Within GGA-PBEsol, CuAuBrI (space group Pmm2) (at 3 GPa) is found to have a maximum first-shell bond length around copper of 2.513 Å and a volumetric change of -5.384 %.

Within GGA-PBE, Ni2Cu3 (space group C2/m) (+1.2% biaxial strain in the (001) plane) is found to have a maximum first-shell bond length around copper of 2.566 Å and an out-of-plane strain normal to (001) of -1.289 %.

Within GGA-PBEsol, Pt3NiCu8 (space group Pmmm) (-0.75% uniaxial strain along [100]) is found to have a maximum first-shell bond length around copper of 2.618 Å and an average lateral strain of 0.324 %.

Within GGA-PBEsol, AgCu2Sn (space group Pmn21) (-1% biaxial strain in the (001) plane) is found to have a maximum first-shell bond length around copper of 3.037 Å and an out-of-plane strain normal to (001) of 1.239 %.

Within GGA-PBEsol, Cu5AuSn2 (space group Amm2) (+0.5% biaxial strain in the (010) plane) is found to have a maximum first-shell bond length around copper of 3.087 Å.

Within GGA-PBE, AgCuAs2S2 (space group Pmn21) is found to have a maximum first-shell bond length around copper of 2.455 Å.

Within GGA-PBEsol, CuIn4 (space group C2/m) (at 1.5 GPa) is found to have a maximum first-shell bond length around copper of 2.695 Å and a volumetric change of -2.746 %.

ordered Cu2Sb0.25As0.75 (space group Amm2) (-1% biaxial strain in the (010) plane) was studied in r²SCAN, where its maximum first-shell bond length around copper equals 2.770 Å and its out-of-plane strain normal to (010) equals 1.046 %.

Within r²SCAN, Ag2Cu3Al3 (space group C2/m) (at 6 GPa) is found to have a maximum first-shell bond length around copper of 3.201 Å and a volumetric change of -4.332 %.

Pt2CuAl5 (space group Pm) (+3% biaxial strain in the (010) plane) was studied in r²SCAN, where its maximum first-shell bond length around copper equals 2.865 Å and its out-of-plane strain normal to (010) equals -5.092 %.

CuMnO2 (space group P-1) (+1.2% biaxial strain in the (100) plane) was studied in GGA-PBEsol, where its maximum first-shell bond length around copper equals 1.835 Å and its out-of-plane strain normal to (100) equals -1.262 %.

Within rev-vdW-DF2, Cu2WS2Se2 (space group P2) (+4.5% uniaxial strain along [010]) is found to have a maximum first-shell bond length around copper of 2.888 Å.

Cu3CSe (space group Amm2) (+0.8% uniaxial strain along [010]) was studied in GGA-PBE, where its maximum first-shell bond length around copper equals 2.065 Å and its average lateral strain equals -0.332 %.

Within GGA-PBE, AuCuIn (space group Cmcm) (-2% biaxial strain in the (001) plane) is found to have a maximum first-shell bond length around copper of 2.870 Å and an out-of-plane strain normal to (001) of 2.156 %.

Within r²SCAN, Ag5CuSn2 (space group Pmm2) (+1.5% uniaxial strain along [100]) is found to have a maximum first-shell bond length around copper of 3.001 Å and an average lateral strain of -0.563 %.

Ni3Cu3Sn2 (space group Pmm2) was studied in GGA-PBE, where its maximum first-shell bond length around copper equals 2.892 Å.

CuInAsCl (space group I212121) was studied in GGA-PBEsol, where its maximum first-shell bond length around copper equals 2.421 Å.

NiCuZn2 (space group Pmmm) (+1.2% biaxial strain in the (010) plane) was studied in GGA-PBE, where its maximum first-shell bond length around copper equals 2.749 Å and its out-of-plane strain normal to (010) equals -1.875 %.

Cu3TaAs2I2 (space group Cmm2) (+0.75% biaxial strain in the (010) plane) was studied in GGA-PBEsol (remark: doubtful), where its maximum first-shell bond length around copper equals 3.075 Å.

La-123 (Ba2LaCu3O7) (+1.5% biaxial strain in the (001) plane) was studied in GGA-PBE, where its maximum first-shell bond length around copper equals 2.180 Å and its out-of-plane strain normal to (001) equals -1.244 %.

Within GGA-PBEsol, CuCo2InO4 (space group C2/m) (+1% biaxial strain in the (001) plane) is found to have a maximum first-shell bond length around copper of 2.072 Å and an out-of-plane strain normal to (001) of -0.897 %.

lautite (CuAsS) (space group Pnma) was studied in r²SCAN, where its maximum first-shell bond length around copper equals 2.378 Å.

Within DFT-LDA, Ag3Cu3Sn2 (space group Pmm2) (+1.5% biaxial strain in the (100) plane) is found to have a maximum first-shell bond length around copper of 3.150 Å and an out-of-plane strain normal to (100) of -1.916 %.

CuGeO2 (space group Cmc21) (-2% biaxial strain in the (001) plane) was studied in GGA-PBE, where its maximum first-shell bond length around copper equals 2.056 Å and its out-of-plane strain normal to (001) equals 1.010 %.